Computed values

monoclinic TiCrNiS4 (space group #8) was studied in r2SCAN (remark: the magnetic order is undecided), where its magnetization M equals 0.00 μB/atom.
monoclinic TlNa3F6 (space group #14) was studied in r2SCAN, where its magnetization M equals 0.00 μB/atom.
Within r2SCAN, cubic Y6CaS8 (space group #225) is found to have a magnetization M of 0.00 μB/atom.
tetragonal Fe8Ge (space group #139) was studied in r2SCAN, where its magnetization M equals 2.36 μB/atom.
LiZn2InSe4 (space group I-42m) was studied in r²SCAN+rVV10, where its magnetization M equals 0.00 μB/atom.
Within r2SCAN, Si7C (space group P-43m) is found to have a magnetization M of 0.00 μB/atom.
Within r2SCAN, cubic HfCu3Se4 (space group #215) is found to have a magnetization M of 0.00 μB/atom.
orthorhombic Zn5Co3 (space group #65) was studied in r2SCAN, where its magnetization M equals 0.57 μB/atom.
orthorhombic V2MnO5 (space group #63) was studied in HSE06, where its magnetization M equals 0.00 μB/atom.
trigonal Ge4Sb2Te7 was studied in r²SCAN+rVV10, where its magnetization M equals 0.00 μB/atom.
monoclinic Ga3IrTm2 (space group #8) was studied in r2SCAN (remark: 4f moments left out), where its magnetization M equals 0.00 μB/atom.
monoclinic CdS2O3·2H2O (space group #14) was studied in r²SCAN+rVV10, where its magnetization M equals 0.00 μB/atom.